Computed values

Ga3Al4P2As5 (I-4m2), neutral P-on-Ga antisite (next to 2 As and 2 P), 28-atom cell by DFT-PBEsol => mean outward shift of the defect site's first shell of neighbours 0.005 Å, largest shift of a host atom 0.042 Å
La3Pt2NiIn3 (P31m), neutral indium self-interstitial, 27-atom cell, from the pure elements by SOGGA (remark: doubtful: it includes the strain energy of another functional's geometry) => formation energy 2.03 eV
La2BiFeO6 (R3), neutral Cu interstitial, 30-atom cell, from the pure elements by DFT-PBEsol => formation energy 1.80 eV
CaLa2Pt2 (P4/mbm), (100) surface, 11.9 Å film by DFT-r2SCAN => surface energy 0.99 J/m²
Cd4GaP7 (P1), far pair by PET-OMAD-S (machine-learned potential) => interaction energy of the pair (negative for attraction) -0.158 eV
BaZrPd2Sb2 (P-3m1), (11-20) surface, 4.6 Å film by DFT-HSE06 => ionization energy 4.35 eV
Ge10Si5C (P1), neutral germanium vacancy (site 10 of 10), 32-atom cell by HISS (remark: doubtful: the average over energy may be far from the value at the Fermi level itself, and can even change the other way) => density of states within about 0.4 eV of the Fermi level 0.041 states/eV per atom
Sc2NbB6 (P6/mmm), carbon substituting for boron, 8.33% C by DFT-PBEsol (remark: doubtful: the average over energy may be far from the value at the Fermi level itself, and can even change the other way) => density of states within about 0.4 eV of the Fermi level 0.121 states/eV per atom
SrCa2YPt (P4/mmm), neutral calcium antisite on the yttrium site, 30-atom cell, from the pure elements by DFT-PBEsol (remark: doubtful: it relaxed to a cell whose proportions differ from the given one's by over 8%) => formation energy -0.04 eV
Ga2PAs (P21/m), (010) surface, 17.6 Å film by r2SCAN+SOC => ionization energy 5.01 eV
Co3NiSi8 (P4/mmm), manganese substituting for cobalt (site 1 of 2), 1 in 12 by DFT-PBEsol => density of states within about 0.4 eV of the Fermi level 0.349 states/eV per atom
ilmenite lithium niobate, tin substituting for lithium, 1 in 8 by DFT (LDA) => net spin moment of the cell 0.999 μB, largest spin moment on one atom 0.418 μB
Sc3Cu4Si2 (P-62m), (10-10) surface, 5.5 Å film by vdW-DF2 => work function 3.81 eV
BeY3CrS7 (P63), neutral copper interstitial defect, 24-atom cell by MGGAC (remark: not the ground state) => net spin moment of the cell 7 μB, largest spin moment on one atom 3.337 μB
ScCo2Ga3 (Cmcm) by DFT-HSE06 => calculated band gap 0.00 eV
LaPd8Cu4 (C2/m), neutral Pd vacancy (14-fold site), 26-atom cell, from the pure elements by PET-OMat-S (machine-learned potential) => formation energy 1.27 eV
VRh3Ga2 (P4/mmm), (110) surface, 8.0 Å film by DFT-r2SCAN => work function 4.74 eV
Nb3Al2C (P4132), O substituting for C, 1 in 4 by optB88-vdW (remark: doubtful: it includes the strain energy of another functional's geometry) => substitution energy -2.94 eV
MnPd4 (I4/m) by N12 (remark: not the ground state) => density of states within about 0.2 eV of the Fermi level 1.072 states/eV per atom, spin polarisation near the Fermi level 6.87 %, largest spin moment on one atom 3.876 μB
double perovskite Cs2NaSbCl6 (Fm-3m), neutral O interstitial, 30-atom cell, from the pure elements by AM05 (remark: doubtful: it includes the strain energy of another functional's geometry) => formation energy 0.79 eV
In3Ga2P2Sb3 (Cm), neutral Sb-on-In antisite (next to 4 Sb), 30-atom cell, from the pure elements by DFT-r2SCAN => formation energy 1.59 eV
BaNi2Ge (P63/mmc) by DFT-PBEsol => formation energy -0.39 eV per atom
Y5RhAu4 (P4/mmm) by PET-OMAD-S (machine-learned potential) => volume 21.7 Å³ per atom
tin(II) bromide (P63/m), (0001) surface, 8.8 Å film by DFT-PBEsol => ionization energy 6.32 eV
Fe4Co2SnSi (P-4m2), Ge substituting for Sn, 12.5% Ge by DFT-r2SCAN => density of states within about 0.4 eV of the Fermi level 0.628 states/eV per atom, spin polarisation near the Fermi level -40.97 %, net spin moment of the cell 96.65 μB, largest spin moment on one atom 2.954 μB
Cr (Pm-3n), (111) surface, 4.2 Å film by DFT-r2SCAN (remark: doubtful) => surface energy 2.22 J/m²; vs observed: Cr (Im-3m): mean surface energy = 2.3 J/m² (solid at melting point)
Co6Ga5Al (Cmmm), neutral gallium vacancy (site 2 of 3), 36-atom cell by DFT-HSE06 => density of states within about 0.4 eV of the Fermi level 0.168 states/eV per atom
CuInGa3 (P21/m), (010) surface, 7.8 Å film by BEEF-vdW (remark: doubtful: it includes the strain energy of another functional's geometry) => surface energy 0.55 J/m²
PbSnS2 (P-1), Au substituting for Sn, 1 in 8 by mBEEF (remark: doubtful: it includes the strain energy of another functional's geometry) => substitution energy 0.46 eV
Hf2TaSSe5, niobium substituting for tantalum in a sheet, 1 in 5 by HSE12s (remark: doubtful) => work function 5.00 eV
Pb4SnSe2Te3 (Cm), (010) surface, 8.9 Å film by DFT-r2SCAN => electron affinity 3.65 eV
Ni4AuGa3 (P4/mmm), neutral nickel vacancy, 32-atom cell by DFT-PBEsol => density of states within about 0.4 eV of the Fermi level 0.486 states/eV per atom